We ran HSE on the Fe–Be complex (Fe_Ga–Be_i) in GaN (charge +1, spin 2, about Cs symmetry, nucleus: Fe with 4 N at 1.93 to 2.19 Å and 1 Be at 2.24 Å, part of the defect and with the most spin) (remark: transition-metal guests' couplings missed their lab check; the orbital term is left out, and may be large) and found that its principal value of A(⁵⁷Fe) closest to zero is 4.65 MHz, its ⁵⁷Fe hyperfine coupling constant A_2 (principal values A_1, A_2, A_3 in order of magnitude) is -11.0 MHz, its principal ⁵⁷Fe hyperfine coupling constant of largest magnitude is -13.5 MHz and its ⁵⁷Fe Fermi contact hyperfine term due to core spin polarization is -28.9 MHz.